| formula | space group | system | functional | remark | result |
|---|---|---|---|---|---|
| cesium lithium bismuth oxide (Cs2LiBiO3) | Pnma | - | HSE06 | - | net moment 0.0 μB per atom |
| barium hafnium tantalum oxide (Ba2HfTaO6) | Fm-3m | (100) surface | r²SCAN+rVV10 | - | surface energy 1.4 J/m² |
| intermetallic TbCu2Al | Fm-3m | - | r2SCAN | 4f moments left out | net moment 0.0 μB per atom |
| zirconium rhodium antimonide (ZrRhSb) | F-43m | - | r2SCAN | - | energy of formation -1.1 eV per atom |